With DFT (PBEsol), we obtain for the (10-10) facet of HfRe2 [P6_3/mmc, No. 194] (9.0 Å film) a vacuum work function of 4.09 eV. Calculations on the (001) facet of cadmium(II) oxide [Fm-3m, No. 225] (9.4 Å film) with DFT (PBEsol) (remark: doubtful) yield a vacuum work function of 4.95 eV. With rev-vdW-DF2, we obtain for the (110) facet of HfCoSi [F-43m, No. 216] (10.2 Å film) a vacuum work function of 4.17 eV. As measured, CuO (C2/c) has a work function of 5.34 eV (photoelectric threshold of semiconductor, surface possibly not fully clean). With DFT (PBEsol), we obtain for the (101) facet of copper(II) oxide [P4_2/mmc, No. 131] (5.0 Å film) a vacuum work function of 5.58 eV. In the lab, HfC (Fm-3m) shows a work function of 3.4 eV. Calculations on the (110) surface of rock-salt HfC [Fm-3m] (8.2 Å film) with DFT (PBE) yield a vacuum work function of 3.74 eV. Calculations on the (10-10) facet of ScInN2 [R-3m, No. 166] (4.7 Å film) with DFT-LDA yield a vacuum work function of 3.71 eV. Calculations on a thin film exposing the (110) face of ScVSi4 (about 8 Å thick (on the ordered crystal's own axes)) with DFT (PBEsol) yield a vacuum work function of 3.90 eV. With PW91, we obtain for the (10-10) surface of MgScPtSi [P63mc] (7.5 Å film) a vacuum work function of 3.30 eV.